{"compound": "monoclinic In3Ga2Al3As8", "space_group": "Cm, #8", "system": "Sn substituting for Ga (SnGa) (site 1 of 2), 1 out of 6", "method": "OFR2", "remark": "doubtful: it includes the strain energy of another functional's geometry", "substitution energy [eV]": 1.06}
{"compound": "hexagonal BaPtZn(11-20) surface", "space_group": "P63/mmc, #194", "system": "film thickness 4.4 Å", "method": "HSE06", "remark": "doubtful: it includes the strain energy of another functional's geometry", "surface energy [J/m²]": 0.56}
{"compound": "SrSn4", "space_group": "C2/c", "system": "Sb substituting for Sn (11-fold site), 1 in 24", "method": "PBEsol", "density of states within about 0.4 eV of the Fermi level [states/eV per atom]": 0.471}
{"compound": "Mg8SiSn3", "system": "(111) thin film, thickness ≈ 12 Å, Zn substituted for the outermost Mg", "method": "r2SCAN", "ionization energy [eV]": 4.47}
{"compound": "Zr5Ru", "space_group": "C2/m", "system": "Hf substituting for Zr (13-fold site), 1 in 30", "method": "HSE06", "substitution energy [eV]": -0.02}
{"compound": "tetragonal Pd8In", "space_group": "I4/mmm, #139", "method": "PET-OMAD-S (machine-learned potential)", "elastic constant C44 [GPa]": 72.79, "Poisson's ratio (Hill average)": 0.383, "longitudinal speed of sound in a polycrystal [km/s]": 4.525, "transverse speed of sound in a polycrystal [km/s]": 1.972, "elastic Debye temperature [K]": 268.8}
{"compound": "cubic ZnIn7", "space_group": "Fm-3m, #225", "system": "Mg substituting for Zn (MgZn), 1 out of 4", "method": "r2SCAN", "lattice constant a [Å]": 9.273, "mean distance from the doped site to its 12 nearest neighbours [Å]": 3.309, "change in volume per atom [%]": 0.581}
{"compound": "tetragonal Ni5Ga2Si", "space_group": "I4/mmm, #139", "method": "HISS", "calculated band gap [eV]": 0.00}
{"compound": "rhombohedral BaMg2As2O8", "space_group": "R-3, #148", "system": "W substituting for As (WAs), 1 out of 8", "method": "N12", "net spin moment of the cell [μB]": 0.927, "largest spin moment on one atom [μB]": 0.609}
{"compound": "triclinic Hf3ZrTi2N6", "space_group": "P1, #1", "system": "neutral Ti vacancy (VTi) (site 1 of 2), 36-atom host supercell, chemical potentials taken from the elemental phases", "method": "HSE06", "remark": "doubtful: it includes the strain energy of another functional's geometry", "formation energy [eV]": 2.20}
{"compound": "tetragonal Y2TiNbGe2", "space_group": "P-4m2, #115", "system": "neutral Y vacancy (VY), 24 atoms per supercell", "method": "r2SCAN", "mean outward shift of the defect site's first shell of neighbours [Å]": -0.002, "largest shift of a host atom [Å]": 0.116}
{"compound": "SrTe3", "space_group": "P-421m", "method": "r2SCAN", "lowest optical phonon at the zone centre (negative if imaginary) [cm⁻¹]": 31.86}
{"compound": "orthorhombic Fr2CdTe2", "space_group": "Ibam, #72", "system": "Se substituting for Te (SeTe), 1 out of 12", "method": "vdW-DF2", "calculated widest gap near the Fermi level [eV]": 1.336, "calculated gap between filled and empty levels [eV]": 1.336}
{"compound": "rhombohedral MnGa2S4", "space_group": "R3m, #160", "system": "2D sheet, 1 layer thick", "method": "r2SCAN", "magnetic moment [μB per atom]": 0.64}
{"compound": "tetragonal Sr4Mg5La", "space_group": "P4/mmm, #123", "method": "MS-B86bl", "remark": "doubtful: it includes the strain energy of another functional's geometry", "formation energy [eV per atom]": -0.04}
{"compound": "monoclinic Y6BS5", "space_group": "C2/m, #12", "method": "SevenNet-l3i5 (machine-learned potential)", "bulk modulus [GPa]": 88}